Simulation summary

When an In atom (bonded to 5 O; 2.65 Å from the defect) at interstitial H (charge -1; as a hydroxyl; nearest metals Zn at 2.6 Å, In at 2.6 Å, In at 2.7 Å, In at 2.8 Å and In at 2.8 Å) in amorphous In-Zn oxide (In:Zn = 5:1) is calculated with HSE06 on r2SCAN geometries (remark: such values missed their lab check, which had only other elements; a learned potential made the glass; it may ionize in a larger cell; metals trap two of the electrons, and in HSE06 such forms are almost never as stable as charge +1; includes a lasting rearrangement of the glass), the ¹¹⁵In nuclear quadrupole coupling constant (C_Q) is 330 MHz.
When the reaction In-O + NH3 → In-NH2 + H-O of one molecule with one In-O bond in In2O3 (amorphous) (one In–O bond (2.1 Å, chosen for a low saddle-point energy), In under attack 5-fold coordinated by O, leaving O 4-fold by In at 109°, 122° and 123° to the bond) is calculated with r2SCAN+rVV10 (remark: a learned potential made the glass; other bonds change too; includes a lasting rearrangement of the glass), the ZPVE contribution to the reactant-complex energy (w.r.t. the infinitely separated molecule and glass) is 0.13 eV and the ZPVE contribution to the reaction energy ΔEr (w.r.t. the gas-phase reactant and guest-free glass) is 0.11 eV.
When an In atom (neighbours O at 2.07, 2.11, 2.27 and 2.38 Å; H at 1.78 Å; nearest metal Ga at 3.28 Å; 1.65 Å from the defect) at an O vacancy holding one H (charge -1; as H on metal; the missing O was bonded to 2 In and 1 Ga; nearest metals In at 1.6 Å, Ga at 2.4 Å, In at 2.4 Å, Ga at 2.8 Å and Zn at 3.1 Å) in amorphous multicomponent oxide with In, Ga and Zn cations in a mole ratio of 2:3:1 is calculated with LAK on r2SCAN geometries (remark: such values missed their lab check, which had only other elements; a learned potential made the glass; metals trap two of the electrons, and in HSE06 such forms are almost never as stable as charge +1), the ¹¹⁵In nuclear quadrupole coupling constant (C_Q) is -443 MHz and the EFG asymmetry parameter η is 0.25.
We ran r2SCAN on HSE06 geometries on Tc_Si in alpha-quartz O2Si in P3221, No. 154 (charge +1, spin 1, about C2 symmetry, nucleus: Tc with 4 O at 1.80 Å, part of the defect and with the most spin) (remark: not checked against measurements) and found that its e²qQ/h of ⁹⁹Tc is -12.9 MHz.
We ran r2SCAN+rVV10 on a top Fe atom (originally bonded to 5 Cl) carrying 2 py (py = pyridine) on (10-14) facet of FeCl2 (1.50 nm^2 surface supercell) and found that its Bader net atomic charge (NAC) of Fe is 1.35 e, its Q_Bader(ligands, total) is 0.11 e, its distance the Fe atom is displaced outwards is 1.48 angstrom, its shortest Fe–surface bond length is 2.24 angstrom and its Nb(Fe–surface), remaining is 2.
When the wet-chemical oxidation by aqueous H2SO5 of the Si-Si bond of SiH2-Si on a Si(100)-like edge of a 10-atom Si cage cluster passivated with H (microsolvated by 3 additional waters, 1 M etchant with its components preassociated, oxidation in a single step) is calculated with LC-ωPBE-D3(BJ)/SMD//B3LYP-D4 (remark: this method missed its lab check; the change with temperature is unreliable), the decadic logarithm of the Eyring–Polanyi rate per bond in s⁻¹ at 80 °C with the pre-formed etchant complex at 1 mol dm⁻³ is -12.5 and the decadic logarithm of the Eyring–Polanyi rate per bond in s⁻¹ at 130 °C with the pre-formed etchant complex at 1 mol dm⁻³ is -10.5.
When an O atom (bonded to 1 In and 3 Zn; 3.17 Å from the defect) at an O vacancy (charge 0; the missing O was bonded to 1 In and 2 Zn; nearest metals Zn at 1.7 Å, Zn at 1.8 Å, In at 1.8 Å, In at 3.2 Å and Ga at 3.5 Å) in amorphous multicomponent oxide with In, Ga and Zn cations in a mole ratio of 3:1:2 is calculated with HSE06 on r2SCAN geometries (remark: such values missed their lab check; a learned potential made the glass), the oxygen-17 quadrupolar coupling C_Q is 3.17 MHz.
We ran r2SCAN on the Y_Hf–V_O pair in monoclinic HfO2 (at the O site with 3 Hf neighbors (average distance 2.08 Å), spin moment 0 μB in the +1 charge state and 1 μB in the 0 charge state, with the 0 charge state in a metastable structure) (remark: such energies were too low in their lab check) and found that its vertical luminescence energy for conduction-band electron capture, initial defect charge +1 is 0.25 eV and its vertical photoionisation energy for electron release from charge state 0 is 2.70 eV.
We ran rev-vdW-DF2 on the SiClCH3 adsorbate on a Ni/Si-terminated NiSi(010) slab (bulk axes b < a < c) (remark: this method missed its lab check) and found that its formation energy referenced to gas-phase CH4, SiH4, HCl and H2 is -1.82 eV.
When a surface Zn atom (bonded to 2 O and F, and to F of the adsorbate; 2.6 Å below the adsorbate-free surface's top heavy atom) beside intact adsorbed MoF6 on fluorinated ZnO(10-10) (wurtzite) with F at 11.9 per nm² (coverage 0.75 × 10¹⁴ cm⁻²) is calculated with r2SCAN+rVV10 (remark: the surface is metastable, as it has a lower form; partly dissociated, with a bond stretched by over 18%; at best metastable, as a reacted form is lower; a bond of the surface opens), the smallest bond length d(Zn–O) is 1.93 angstrom, the distance from Zn to its farthest bonded O neighbor is 1.94 angstrom, the interatomic distance between bonded Zn and F atoms is 1.94 angstrom and the Zn–F bond length to the adsorbate is 2.03 angstrom.
We ran r2SCAN molecular dynamics on the recoil ejection of N from the surface of freestanding monolayer h-BN (outermost N atom with 3 N-B bonds to the surface, 20.66 eV recoil along the outward surface normal, 4.06 nm² cell, 0 K, single trajectory) and found that its increase in potential energy at t = 40.11 fs is 15.03 eV and its increase in potential energy at t = 51.81 fs is 15.09 eV.
When the gas-phase protolysis IrH(CO)4 + HI → IrI(CO)4 + H2 is calculated with r2SCAN-D4 on a saddle from the learned potential OrbMol-v2 (remark: not checked against measurements; DFT didn't confirm this saddle), the singlet transition-state energy without ZPE relative to the free reactants is 127.5 kJ mol⁻¹.
We ran TASK on r2SCAN geometries on BP:Ge (F-43m, [Ge] = 1.3×10²¹ cm⁻³, 3.12% of the B sublattice) (non-SOC calculation, ordered array of neutral impurities, host at its undoped r2SCAN lattice constants) (remark: not checked against measurements) and found that its electron–dopant coupling strength (RMS matrix element × cell volume, Δk = 0.69 Å⁻¹, 0.04 eV from the CB edge) is 10 eV Å³.
We ran HSE06 on Mg on Ga's site next to Mg on Ga's site in β-Ga2O3 in C2/m (charge 0, spin 1, on the Ga site with 4 O at a mean 1.84 Å and the Ga site with 6 O at a mean 2.00 Å, about C1 symmetry, nucleus: Ga with 4 O at 1.81 to 1.90 Å, 4.82 Å from the atom with the most spin) and found that its nuclear quadrupole coupling constant (NQCC) of gallium-69 is 29.5 MHz, its EFG asymmetry parameter η is 0.63, its spin density integrated over the atom's Voronoi cell is -0.006 electrons, its local s-channel spin population (PAW-sphere projection) is -0.004 electrons, its spin-up minus spin-down p occupation in the atom's PAW sphere is -0.008 electrons and its d-projected spin magnetization within the atom's PAW sphere is 0.004 electrons.
When SiHI2 on Co/Si-terminated CoSi(100) with 13.7 preadsorbed Si atoms per nm² (cell cross-section 1.17 nm^2) is calculated with rev-vdW-DF2, the net QTAIM charge on the adsorbate is -0.18 e, the Δφ on adsorption is 0.20 eV and the highest harmonic vibrational frequency of the adsorbate is 2134 cm-1.
We ran LC-ωPBE-D3(BJ)/SMD//B3LYP-D4 with no outer waters on the aqueous equilibrium [Ga(C3H2O4)2(H2O)2]⁻ + C3H2O4²⁻ ⇌ [Ga(C3H2O4)3]³⁻ + 2 H2O (ligand, in any protonation state: malonate) (remark: the same calculation in ωB97M-V/SMD missed its lab check; the method's mean absolute error on like measurements is 10.4 log units) and found that its log10 of the stability constant at 25 °C is 12.6.
When H trapped at a vacancy of B in HfB2 in P6/mmm is calculated with r2SCAN+rVV10 on rescaled r2SCAN geometries (remark: not checked against measurements), the log10 of the vacancy concentration per host atom required to trap 50% of the H at 100 °C is -27.9, the log10 of the vacancy concentration per host atom required to trap 50% of the H at 400 °C is -15.8 and the log10 of the vacancy concentration per host atom required to trap 50% of the H at 800 °C is -10.3.
When an excess In atom in non-crystalline WSi2 (initially placed in the largest voids and relaxed, averaged over sites) is calculated with PBEsol on r2SCAN geometries (remark: not checked against measurements; a learned potential made the glass), the solution energy relative to bulk In is 1.12 eV.
When zinc blende Al0.75Sc0.25N with As on 8.33% of the anion sites (stress-free, one quasi-random Al36Sc12N44As4 cell) is calculated with r2SCAN+rVV10, the ECN of As is 4.0 and the mean bond length around As is 2.391 angstrom.
We ran RPBE on Li at the Cu Σ3 (111)[1-10] symmetric tilt GB (fcc) (1 solute atom per 0.66 nm²) (remark: the same calculation in r2SCAN missed its lab check) and found that its E_seg at the most favorable segregation site, relative to a substitutional site in bulk Cu (negative if bound) is -0.01 eV.
We ran r2SCAN on RhSi in P213, No. 198 (B20 structure, tension along [111], transverse stresses relaxed) and found that its E_strain at tensile strain ε = 1% is 1.1 meV/atom, its E_strain at tensile strain ε = 2.5% is 6.4 meV/atom, its E_strain at tensile strain ε = 5% is 23.7 meV/atom, its E_strain at tensile strain ε = 7.5% is 49.7 meV/atom, its E_strain at tensile strain ε = 10% is 81.7 meV/atom and its E_strain at tensile strain ε = 12.5% is 117.1 meV/atom.
When the B_Al–V_N pair in AlN (charge +1, Cs symmetry, local vibrational mode: the highest of 2) is calculated with PBEsol at r2SCAN's lattice (remark: may lie within the host's longitudinal optical band), the harmonic frequency is 966 cm-1.
When MoOF4(g) + (CH3)2NNH2(g) → MoO(CH3N(CH3)NH)F3(g) + HF(g) is calculated with CCSD(T)//ωB97X-D3(BJ) (remark: the same calculation in ωB97M-V missed its lab check on transition metals' reaction enthalpies), the heat of reaction ΔH at 298 K is -47.8 kJ mol⁻¹.
When an ordered monolayer of the carboxylic acid C7H6O2 (R-COOH → RCOO* + ½ H2, R = phenyl) on adsorbate-free Ti(0001) surface is calculated with BEEF-vdW on rev-vdW-DF2 geometries (remark: this kind of calculation missed its lab check; r2SCAN+rVV10's magnetism here may be an artefact; at one density or more, a carboxylate has bent over, and binds through its carbon too; at one density or more, without spin, though the layer may be magnetic), the optimal packing density among 3.37, 3.85 and 4.49 (lowest energy per molecule) is 3.37 molecules/nm².